Simulation summary

crystal  symmetry  system  method  calculated E_gap [eV]  lab value
Cd2InSn  P2_1/m  -  PBEsol  0.00  -
CoNi2InSb  P-6m2  +1.5% axial strain along [1-100] at fixed cross-section  PBEsol  0.00  -
ZrPtSi3  P2/m  -  HSE03  0.00  -
MnCoPd2Ni2  P2/m  +0.75% uniaxial strain along [010]  HSE06  0.00  -
VPt2S2Se4  P3m1  spins alternating (10-10) planes  HSE06+D3(BJ)  0.00  -
BaSrHg2Sb2  P-3m1  at 6 GPa  SOGGA  0.00  -
In3GaAs3Sb  P4/mmm  -  HSE06  0.00  -
K2TaNbO6  Cm  -  GW (G0W0 from r2SCAN)  3.55  KTa0.5Nb0.5O3 (alloy): band gap 3.6 eV